Compound; Symmetry; Method; Remark; Highest-frequency Γ mode without LO–TO splitting [cm-1]
TiHfCN; P4/mmm, tetragonal; r²SCAN; without LO-TO splitting; 639